Computed values

1. H_i in a-InGaZnO4, mean over samples: r2SCAN + transition-state theory (remark: a learned potential made the glass; the activation energy is too high, to judge by measurements) log10 of the defect diffusion coefficient in cm²/s at 100 °C, with the Fermi level at the CBM and trapping at charge -1 -18.2, log10 of the defect diffusion coefficient in cm²/s at 200 °C, with the Fermi level at the CBM and trapping at charge -1 -14.7, log10 of the defect diffusion coefficient in cm²/s at 300 °C, with the Fermi level at the CBM and trapping at charge -1 -12.4, log10 of the defect diffusion coefficient in cm²/s at 400 °C, with the Fermi level at the CBM and trapping at charge -1 -10.8
2. monoclinic HfO2(010) between TiN(001) electrodes with 3.7 more O per nm², interstitial O (2.0 Å into the monoclinic HfO2(010) from the electrode's outer plane; nearest its centre are O at 0.0 Å, Hf at 2.0 Å and Ti at 2.1 Å) in a stack: PBEsol on r2SCAN geometries (remark: atoms' shifts narrowly missed their lab check; one small model of the interface; includes a wider rearrangement of the stack) initial-state Hf 4f binding energy shift due to the defect, for a single atom 2.0 Å from the defect centre -0.43 eV, initial-state Ti 2p binding energy shift due to the defect, for a single atom 2.1 Å from the defect centre 0.37 eV, initial-state Hf 4f binding energy shift due to the defect, for a single atom 2.2 Å from the defect centre -0.49 eV, initial-state O 1s binding energy shift due to the defect, for a single atom 2.4 Å from the defect centre -0.06 eV, initial-state N 1s binding energy shift due to the defect, for a single atom 2.5 Å from the defect centre -0.06 eV, initial-state Ti 2p binding energy shift due to the defect, for a single atom 2.5 Å from the defect centre 0.45 eV